Task: estimate the RPBE result for Co substituting for Al at the coincidence interface of IrAl(110) with O-terminated α-quartz SiO2(0001) (one solute atom per 1.27 nm², matched at 10:6 surface cells, rotated by 0°, SiO2 strained by 1.4% and -0.6%) (remark: not checked against measurements; an idealized interface, with no sites tried inside the SiO2; the partner has distorted).
Answer: E_seg,min (from a substitutional site in bulk IrAl, negative if bound) 0.46 eV

Q: What does DFT-r2SCAN give for Ta substituting for Ir at the Σ5 (310)[001] symmetric tilt grain boundary in CsCl-type IrAl (substituting for Ir 2.1 Å from the boundary plane, one solute atom per 0.85 nm²) (remark: not checked against measurements)?
A: The segregation energy E_seg (zero: solute substituting in bulk IrAl, negative: bound) is -0.51 eV.